Calculated properties

Calculations on the 18 In atoms in amorphous In-Ga-Zn oxide (In:Ga:Zn = 1:1:2) (defect-free, quenched sample 2) with DFT (r2SCAN) (remark: not checked against measurements; a learned potential made the glass) yield a mean initial-state In 1s binding-energy shift (of the 11 bonded to 5 O, relative to the mean of all) of 0.09 eV and a mean initial-state In 1s binding-energy shift (of the 7 bonded to 6 O, relative to the mean of all) of -0.14 eV.